When the Ti-on-Si substitutional center near the interface of SiO2 with the polar basal planes of 4H-SiC (1.3 Å into the amorphous SiO2 from interface 2, the C face, (000-1), of 4H-SiC against SiO2, at a site bonded to 1 C + 3 O) is calculated with hybrid DFT (HSE06) (remark: one site in one model), the net spin moment (charge state 0) is 0.00 μB, the length of the Ti atom's shortest bond, to O (charge state 0) is 1.743 Å and the intrinsic atomic orbital (IAO) charge of the Ti atom (charge state 0) is 1.45 e.